First-principles data

According to HSEsol, Bi2TeO6 in P212121 has a ΔEf of -1.18 eV/atom.

According to DFT-HSE06, Be4Se3S in Pmn21 (carriers: holes) has a mh* in the lightest direction (HSE06) of 0.48 m_e, a largest eigenvalue of the HSE06 hole effective mass tensor of 1.20 m_e, an assured HSE06 hole DOS effective mass of 0.61 m_e, a HSE06 hole complexity factor of 0.9, an assured hole Fermi surface complexity factor (HSE06) of 0.9 and a minimum vertical separation between the two highest valence bands near the VBM (HSE06) of 0.09 eV.

According to RPA, on RPBE's structures, a (111)-oriented cubic titanium trialuminide surface (sites: 1) has an E_ads(H) from the RPA of -0.15 eV, an E_ads(N) from the RPA of -0.97 eV and a ΔΔE_ads(H − N) at the RPA level of 0.83 eV.

At the DFT-r2SCAN level, the (010) surface of IrVO4 in Cmmm shows a molecular H2 adsorption energy (DFT, r2SCAN) of -0.19 eV.

At the DFT-r2SCAN level, alpha-NaFeO2-type SrHfN2 shows a bulk modulus B of 168 GPa.

According to DFT-r2SCAN, LaPt4Ga in Cmmm, orthorhombic has a net magnetic moment μ of 0.00 μ_B/atom.

According to DFT-r2SCAN, a neutral lanthanum vacancy defect in La4CuAu2As8 in C2, monoclinic has a M_tot(with vacancy) − M_tot(pristine) of 0.00 Bohr magnetons.

According to DFT-r2SCAN, Tl2GeO3 in Cc has a mass per unit volume of 7.88 g/cm^3, an energy above the lowest-energy combination of other phases of 35 meV per atom and a cohesive energy (E_coh) of 4.07 eV/atom.

According to r2SCAN+rVV10, a (010)-oriented Li2BiTaO6 surface in Pc, monoclinic (remark: a learned potential puts a cut that couldn't be used 0.26 J/m² lower) has a depth of the valence band maximum below the vacuum level in semilocal DFT of 7.89 eV and an E_vac − E_CBM (semilocal DFT) of 6.12 eV.

According to DFT-r2SCAN, CaHf2ZrN4 in P21/m, monoclinic has a ΔEf of -1.87 eV/atom.

According to DFT-PBEsol, HfNb4C5 in I4/mmm, tetragonal has a rigidity modulus of 214 GPa and a Young's modulus of 520 GPa.

At the DFT-r2SCAN level, AgPt3F18 in R-3, rhombohedral shows a mass per unit volume of 4.10 g/cm^3, an energy above the lowest-energy combination of other phases of 4 meV per atom, a cohesive energy (E_coh) of 2.94 eV/atom and a DOS at the Fermi level of 0.35 per eV per atom.